Calculated properties

With LAK on r2SCAN geometries, we obtain for an O atom (bonded to 1 In, 1 Ga and 2 Zn; 3.11 Å from the defect) at an O vacancy holding one H (charge -1; as H on metal; the missing O was bonded to 1 In, 1 Ga and 1 Zn; nearest metals Ga at 2.0 Å, In at 2.1 Å, Zn at 2.4 Å, In at 3.2 Å and Zn at 3.5 Å) in amorphous In-Ga-Zn-O (In:Ga:Zn = 1:1:4) (remark: such values missed their lab check; a learned potential made the glass; it may ionize in a larger cell; metals trap two of the electrons, and in HSE06 such forms are almost never as stable as charge +1) a ¹⁷O quadrupole coupling C_Q (eQV_zz/h) of 4.31 MHz. With HSE06 on r2SCAN geometries, we obtain for an O atom (bonded to 3 In and 1 Zn at 2.10 to 2.28 Å) in a-InGaZnO₄ obtained at a quenching rate of 270 K ps⁻¹ (pristine, quenched model 2) (remark: such values missed their lab check; a learned potential made the glass) a ¹⁷O quadrupole coupling C_Q (eQV_zz/h) of -3.57 MHz. With r2SCAN with semicore states, we obtain for an O atom (bonded to 2 In, 1 Ga and 1 Zn at 2.03 to 2.21 Å) in amorphous In-Ga-Zn-O (In:Ga:Zn = 1:4:1) (pristine, quenched model 2) (remark: such values missed their lab check; a learned potential made the glass) a ¹⁷O quadrupole coupling C_Q (eQV_zz/h) of -3.51 MHz. With HSE06 on r2SCAN geometries, we obtain for an O atom (bonded to 2 In and 2 Zn; 3.34 Å from the defect) at interstitial H (charge -1; as H on metal; nearest metals Zn at 1.6 Å, Zn at 1.8 Å, In at 2.6 Å, In at 2.8 Å and Zn at 3.2 Å) in amorphous In-Zn oxide (In:Zn = 1:1) (remark: such values missed their lab check; a learned potential made the glass; usually not the lowest form at this charge; includes a lasting rearrangement of the glass) a ¹⁷O quadrupole coupling C_Q (eQV_zz/h) of 2.39 MHz. With LAK on r2SCAN geometries, we obtain for an O atom (bonded to 3 Ga; 3.53 Å from the defect) at an O vacancy (charge 0; the missing O was bonded to 2 Ga; nearest metals Ga at 1.3 Å, Ga at 1.6 Å, Ga at 3.0 Å, Ga at 3.5 Å and Ga at 3.7 Å) in amorphous Ga2O3 (remark: such values missed their lab check; a learned potential made the glass; includes a lasting rearrangement of the glass) a ¹⁷O quadrupole coupling C_Q (eQV_zz/h) of 4.92 MHz. With HSE06 on r2SCAN geometries, we obtain for an O atom (bonded to 3 In; to 4 In without the defect; 2.55 Å from the defect) at interstitial H (charge +1; as a hydroxyl; nearest metals In at 2.5 Å, In at 2.6 Å, In at 2.7 Å, In at 2.9 Å and In at 3.1 Å) in amorphous In-Ga-Zn-O (In:Ga:Zn = 10:1:1) (remark: such values missed their lab check; a learned potential made the glass; includes a lasting rearrangement of the glass) a ¹⁷O quadrupole coupling C_Q (eQV_zz/h) of 4.53 MHz. Calculations on an O atom (bonded to 3 In and 1 Ga at 1.91 to 2.36 Å) in amorphous In-Ga-Zn oxide (In:Ga:Zn = 2:1:1) (defect-free, quenched sample 3) with LAK on r2SCAN geometries (remark: such values missed their lab check; a learned potential made the glass) yield a ¹⁷O quadrupole coupling C_Q (eQV_zz/h) of 3.08 MHz. With LAK on r2SCAN geometries, we obtain for an O atom (bonded to 4 In; 3.21 Å from the defect) at an O vacancy holding two H (charge +2; as one H on metal and a hydroxyl; the missing O was bonded to 3 In and 1 Zn; nearest metals In at 2.0 Å, Zn at 2.1 Å, In at 2.3 Å, In at 2.7 Å and Ga at 3.1 Å) in amorphous In-Ga-Zn oxide (In:Ga:Zn = 4:2:3) (remark: such values missed their lab check; a learned potential made the glass; the sign means little, as η is near 1) a ¹⁷O quadrupole coupling C_Q (eQV_zz/h) of 1.68 MHz. Calculations on an O atom (bonded to 3 In and 1 Zn; to 3 In without the defect; 2.72 Å from the defect) at an O vacancy holding one H (charge -1; as H on metal; the missing O was bonded to 3 In; nearest metals In at 1.9 Å, In at 2.2 Å, In at 2.4 Å, In at 2.5 Å and Ga at 3.6 Å) in amorphous In-Ga-Zn-O (In:Ga:Zn = 5:1:6) with LAK on r2SCAN geometries (remark: such values missed their lab check; a learned potential made the glass; it may ionize in a larger cell; metals trap two of the electrons, and in HSE06 such forms are almost never as stable as charge +1; includes a lasting rearrangement of the glass) yield a ¹⁷O quadrupole coupling C_Q (eQV_zz/h) of 1.73 MHz. With r2SCAN with semicore states, we obtain for an O atom (bonded to 2 In, 1 Ga and 1 Zn at 1.94 to 2.24 Å) (the 2nd highest in coupling of 3 such) in amorphous In-Ga-Zn-O (In:Ga:Zn = 2:2:1) (pristine, quenched model 1) (remark: such values missed their lab check; a learned potential made the glass) a ¹⁷O quadrupole coupling C_Q (eQV_zz/h) of 1.83 MHz. With HSE06 on r2SCAN geometries, we obtain for an O atom (bonded to 4 In at 2.14 to 2.28 Å) in In₂O₃ (amorphous) (pristine, quenched model 1) (remark: such values missed their lab check; a learned potential made the glass) a ¹⁷O quadrupole coupling C_Q (eQV_zz/h) of -1.71 MHz. With LAK on r2SCAN geometries, we obtain for an O atom (bonded to 1 Ga and 2 Zn at 1.84 to 1.94 Å) in amorphous In-Ga-Zn-O (In:Ga:Zn = 1:3:2) (pristine, quenched model 2) (remark: such values missed their lab check; a learned potential made the glass) a ¹⁷O quadrupole coupling C_Q (eQV_zz/h) of 3.57 MHz. With HSE06 on r2SCAN geometries, we obtain for an O atom (bonded to 2 Ga and 1 Zn; to 3 Ga and 1 Zn without the defect; 2.71 Å from the defect) at interstitial H (charge -1; as H on metal; nearest metals Ga at 1.6 Å, Ga at 2.1 Å, Ga at 2.9 Å, Zn at 3.1 Å and Zn at 3.2 Å) in Ga-Zn-O in the amorphous phase (Ga:Zn at. ratio 2:1) (remark: such values missed their lab check; a learned potential made the glass; usually not the lowest form at this charge; includes a lasting rearrangement of the glass) a ¹⁷O quadrupole coupling C_Q (eQV_zz/h) of 2.88 MHz. With LAK on r2SCAN geometries, we obtain for an O atom (bonded to 2 In and 1 Ga at 1.79 to 2.20 Å) in amorphous In-Ga-Zn-O (In:Ga:Zn = 2:1:3) (pristine, quenched model 2) (remark: such values missed their lab check; a learned potential made the glass) a ¹⁷O quadrupole coupling C_Q (eQV_zz/h) of 4.48 MHz. Calculations on an O atom (bonded to 2 In and 1 Ga at 1.78 to 2.11 Å) in In-Ga-O in the amorphous phase (In:Ga at. ratio 3:1) (pristine, quenched model 4) with HSE06 on r2SCAN geometries (remark: such values missed their lab check; a learned potential made the glass) yield a ¹⁷O quadrupole coupling C_Q (eQV_zz/h) of 4.98 MHz. Calculations on an O atom (of a hydroxyl; neighbours Ga at 1.83 Å (which has 4 O), Ga at 2.16 Å (4 O); H at 0.976 Å; 0.98 Å from the defect) at an O vacancy holding two H (charge +2; as one H on metal and a hydroxyl; the missing O was bonded to 3 Ga; nearest metals Ga at 2.0 Å, Ga at 2.2 Å, Ga at 2.6 Å, Ga at 3.2 Å and Ga at 3.4 Å) in amorphous In-Ga oxide (In:Ga = 1:5) with LAK on r2SCAN geometries (remark: such values missed their lab check; a learned potential made the glass; the sign means little, as η is near 1) yield a ¹⁷O quadrupole coupling C_Q (eQV_zz/h) of 6.72 MHz and a η (EFG) of 0.91. Calculations on an O atom (bonded to 1 In, 2 Ga and 1 Zn; to 1 In and 2 Ga without the defect; 2.87 Å from the defect) at interstitial H (charge +1; as a hydroxyl; nearest metals Ga at 2.3 Å, Ga at 2.5 Å, Zn at 2.7 Å, Ga at 3.3 Å and In at 3.3 Å) in amorphous In-Ga-Zn oxide (In:Ga:Zn = 2:1:2) with r2SCAN meta-GGA (remark: such values missed their lab check; a learned potential made the glass; includes a lasting rearrangement of the glass) yield a ¹⁷O quadrupole coupling C_Q (eQV_zz/h) of 2.87 MHz and a η (EFG) of 0.31. With r2SCAN meta-GGA, we obtain for an O atom (bonded to 1 In, 1 Ga and 1 Zn; 3.82 Å from the defect) at interstitial H (charge +1; as a hydroxyl; nearest metals In at 2.5 Å, Zn at 2.5 Å, In at 2.7 Å, In at 2.7 Å and Zn at 2.7 Å) in amorphous In-Ga-Zn-O (In:Ga:Zn = 1:1:2) (remark: such values missed their lab check; a learned potential made the glass) a ¹⁷O quadrupole coupling C_Q (eQV_zz/h) of 5.29 MHz and a η (EFG) of 0.24.